Calculated properties

crystal; space group; system; method; energy of formation [eV/atom]
Ga2AlP3; Cm; Cm order with 44% unlike pairs; r2SCAN meta-GGA; -0.59